## Ba₃SrAu₂O (No. 71)
MACE-MPA-0 (machine-learned potential) results
θ_D from elastic constants: 164.2 K

## V₅Au (No. 65)
PBEsol results
θ_D from elastic constants: 402.6 K

## CaAg₂Ga (No. 166)
PBEsol results
θ_D from elastic constants: 230.0 K

## K₂Al₂SeSTe₂ (No. 5)
PBEsol results
θ_D from elastic constants: 179.8 K

## MgCo₂O₃ (No. 71)
PET-OMat-S (machine-learned potential) results
remark: not the ground state
θ_D from elastic constants: 620.3 K

## ZrTi3Ni8 (Immm)
PET-OMat-S (machine-learned potential) results
θ_D from elastic constants: 339.2 K

## Ba₄Au₃ (No. 12)
PBEsol results
θ_D from elastic constants: 110.1 K

## ZrIrCu (No. 63)
PBEsol results
θ_D from elastic constants: 316.6 K